The (110) surface of Cs2PtF6 (space group Fm-3m) (12.7 Å film) was studied in DFT-r2SCAN, where its calculated VBM–CBM gap equals 2.91 eV.
Within SG4, MoW3 (space group Fm-3m, no. 225) is found to have a calculated VBM–CBM gap of 0.00 eV.